HfMoO5 in Pmn21 / DFT (PBEsol) / volume: 14.1 Å³ per atom
In4AlP4Sb in I-4 / MACE-MPA-0 (machine-learned potential) / volume: 26.7 Å³ per atom